antiperovskite InSc3B (space group Pm-3m, No. 221) was studied in r2SCAN, where its Sc-site V_zz equals -10.0 ×10²¹ V/m², its scandium electric field gradient (EFG) asymmetry parameter equals 0.00, its magnitude of C_Q(Sc) equals 53.3 MHz, its frequency of the uppermost Sc NQR line equals 11.4 MHz, its In-site V_zz equals 0.00 ×10²¹ V/m² and its B-site V_zz equals 0.00 ×10²¹ V/m².

Co(NH3)3(CN)3 (space group R-3, No. 148) was studied in r²SCAN+rVV10, where its C-site V_zz equals -5.54 ×10²¹ V/m² and its carbon electric field gradient (EFG) asymmetry parameter equals 0.05.